Simulation summary

## CuPt-ordered AlAs2Ga
MACE-MPA-0 (machine-learned potential) results
mean atomic volume: 23.5 Å³ per atom